formula  space group  case  functional  remark  result
orthorhombic molybdenum mononitride (MoN)  Pnma  solute Ni atoms, chemical potentials bounded by the elemental phases or spontaneous vacancy formation, competing compounds not considered  optB86b-vdW on r2SCAN geometries  not checked against measurements; the perfect host can distort, which makes this less sure; this route is in doubt  equilibrium E_a for interstitial diffusion from the ground-state site, Mo-rich 4.99 eV; equilibrium E_a for interstitial diffusion from the ground-state site, N-rich 6.07 eV
amorphous SiO2 surface bearing 4.1 OH groups per nm²  -  (1-ethyl-1,4-cyclohexadiene)(ethylbenzene)ruthenium adsorbed on a full inhibitor layer of butylphosphonic acid (bound by BuPO3H2 + OH* → PC4H10O3* + H2O; 3.4 per nm²), less one molecule per cell,, simulation cell cross-section 1.45 nm²  r2SCAN+rVV10  one patch of a glass that a learned potential made; the slab has a lower form  smallest adsorbate–inhibitor H–H separation 2.11 angstrom; height of the precursor Ru atom above the topmost heavy atom of the undisturbed layer -1.6 angstrom; net QTAIM (Bader) charge of the adsorbed species 0.01 e
the gas-phase reaction Ti(tBu)(NMe2)3 → TiH(NMe2)3 + Me2C=CH2  -  -  transition-state theory on CCSD(T)//PBE0-D3(BJ)  not checked against measurements  log10[k∞(200 °C)/s⁻¹] -4.1; log10[k∞(300 °C)/s⁻¹] -1.1; log10[k∞(400 °C)/s⁻¹] 1.0
elementary step SiF2N(CH3)2* + * → N(CH3)2* + SiF2* on tetragonal WSi2(112) with Si termination  -  -  optB88-vdW//rev-vdW-DF2  the same calculation in rev-vdW-DF2 missed its lab check  forward activation barrier from the adsorbed reactant 0.64 eV
clean (110) surface of Mo  -  reaction Br* + H* → HBr (ligand's removal by adsorbed hydrogen; following HBr → Br* + H*), periodic surface cell, 1.12 nm²  RPBE//r2SCAN+rVV10  not checked against measurements; no saddle was found  activation energy barrier (E_a) 2.42 eV
Si(110) with one chemisorbed hydrogen atom on every atop site  -  recoil ejection of SiH from the surface, kick 50° from the outward normal at a random open azimuth to the group SiH as a whole, which has 3 Si-Si bonds to the surface and whose Si lies 1.22 Å below the highest atom, 1.25 nm² cell at 0 K, one trajectory after a recoil of 12.64 eV  r2SCAN molecular dynamics  -  largest force drawing SiH back toward the surface 2.39 eV/Å; outward normal displacement Δz of SiH at the force maximum 1.13 angstrom; polar emission angle of SiH on clearing the surface 71 degrees; E_∥ of SiH as it clears the surface 2.37 eV; internal kinetic energy E_kin,int of SiH on clearing the surface 0.20 eV; lattice kinetic energy as the departing SiH clears the slab 1.65 eV
wurtzite AlN with 16.7% B on the cation sublattice  -  ε = +2% (biaxial), (0001) film, Al40B8N48 SQS supercell, collective wurtzite-to-wurtzite inversion via the layered-hexagonal geometry  r2SCAN+rVV10  not checked against measurements  ΔE_sw (switching barrier) 290.8 meV per formula unit; energy of the switched state relative to the initial state, with the dopant sites unchanged 0.3 meV per formula unit
a free-standing (-201) film of 6 cation layers cut from β (C2/m) Ga2O3  -  indexed on a 12.2 × 3.0 × 5.8 Å cell, 2×1 cell, with 4 H2O taken up on each face per 45 Å² cell  one-shot HSE06 on r2SCAN+rVV10 orbitals and geometries  not checked against measurements; some molecules are loosely bound and turn easily; sensitive to the arrangement of H; the k-mesh can miss a band edge  E_ea relative to the bulk conduction-band edge (mean of both sides) 3.83 eV
the reaction AlH3Cl* → AlH2Cl* + H* on Ru(0001)  -  -  rev-vdW-DF2  this method missed its lab check  forward activation barrier from the adsorbed reactant 0.08 eV
EuGe2-type calcium disilicide  -  structure optimized with r2SCAN  PBEsol + Boltzmann transport with a constant mean free path  the same calculation in r2SCAN missed its lab check; the mean Hall coefficient's sign depends on the scattering that is assumed  ordinary low-field Hall coefficient R_H for B ∥ a at 295 K (negative for electrons) -3.42 ×10⁻¹⁰ m³/C; R_H (ordinary, B → 0, B ∥ c, T = 295 K, negative if electron-like) -10.5 ×10⁻¹⁰ m³/C; orientationally averaged weak-field ordinary Hall coefficient at 295 K -5.79 ×10⁻¹⁰ m³/C
a-InGaZnO4 cooled at a rate of 3 × 10¹² K/s  -  In atom (bonded to 5 O; to 6 O without the defect; 2.64 Å from the defect) at an O vacancy (charge 0; the missing O was bonded to 3 In and 1 Zn; nearest metals Zn at 1.7 Å, In at 1.8 Å, In at 2.6 Å, In at 3.1 Å and In at 3.3 Å)  LAK on r2SCAN geometries  such values missed their lab check, which had only other elements; a learned potential made the glass  ¹¹⁵In C_Q -108 MHz
H_i in a-In-Zn-O (In:Zn = 1:5)  -  sample-averaged  HISS + transition-state theory with r2SCAN prefactors  a learned potential made the glass; the activation energy is too high, to judge by measurements  Arrhenius E_a of defect diffusivity D, charge +1, 100–400 °C 1.21 eV